Calculated properties

rhombohedral indium gallium zinc oxide [R3m, No. 160], Sc-on-Ga substitution (Sc_Ga) by r2SCAN → dNN(Sc–O) at q = 0 2.00 Å, displacement of Sc from the lattice site in charge state 0 0.02 Å
β-Ga2O3 [C2/m], Sc on Ga's site, on the 4i site with 6 O neighbours at a mean 2.00 Å by r2SCAN (remark: this charge state isn't settled) → dNN(Sc–O) at q = +1 2.01 Å, displacement of Sc from the lattice site in charge state +1 0.09 Å
low quartz (silica), Sc-on-Si substitution (Sc_Si) by DD-RSH-CAM (remark: this charge state isn't settled) → dNN(Sc–O) at q = 0 1.87 Å, displacement of Sc from the lattice site in charge state 0 0.40 Å, dNN(Sc–O) at q = -1 1.91 Å, displacement of Sc from the lattice site in charge state -1 0.20 Å